{"compound": "(001)-oriented Sr2NiBi surface", "space_group": "Pnma, No. 62", "method": "DFT (PBEsol)", "specific surface energy [J m⁻²]": 0.6}